First-principles data

compound, space group, case, functional, density of states within about 0.2 eV of the Fermi level [states/eV per atom]
rhombohedral nickel telluride NiTe, R3m, "free-standing 2D crystal, 3-layer", rVV10, 0.803